Simulation summary

Within hybrid DFT (HSE06), Mg at the Zn position in ZnNi₃C (Pm3̄m) (1 in 8) (remark: doubtful: it includes the strain energy of another functional's geometry) is found to have an energy of substitution of -0.69 eV. B substituting for Be (site 1 of 3) in Be3Zn3SeTe5 (P3m1) (1 in 9) was studied in hybrid DFT (HSE06), where its calculated widest gap in the density of states around EF equals 1.208 eV, its calculated HOMO-LUMO gap equals 0.000 eV, its total spin moment per cell equals 0.999 μB and its largest single-site spin moment (m_max) equals 0.184 μB. Within hybrid DFT (HSE06), Ru at the In position in In₂Au (Fm3̄m) (12.5% Ru) (remark: doubtful) is found to have a total spin moment per cell of 2.059 μB. A neutral Mo-site vacancy in Mo₂WZrS₈ (P6̄m2) (36-atom cell, from the pure elements) was studied in rVV10, where its energy of formation equals 5.27 eV. HgZn₃Ba₈As₂P₆ (P1) was studied in hybrid DFT (HSE06) (remark: doubtful: it includes the strain energy of another functional's geometry), where its mixing enthalpy with respect to P1 Ba₄Hg₂AsP₃ and P1 Ba₄Zn₂AsP₃ equals 2.979 meV atom⁻¹. The (010) surface of NaCdAs (Pnma) (8.9 Å film) was studied in WC, where its ionization energy equals 3.71 eV. BiSb₇S₁₂ (Pm) was studied in PET-OMAD-S+D3(BJ) (machine-learned potential), where its GH equals 27.11 GPa, its polycrystalline Young's modulus (Hill) equals 68.25 GPa, its highest Gamma-point phonon wavenumber of the calculated cell equals 314.7 cm-1, its mixing enthalpy with respect to Pnma Sb₂S₃ and Pnma Bi₂S₃ equals 1.049 meV atom⁻¹ and its Hill-averaged Poisson ratio equals 0.259. The (112̄0) surface of Cu₂RhBa (R3̄m) (8.5 Å film) was studied in rev-vdW-DF2, where its E_vac − EF equals 3.50 eV.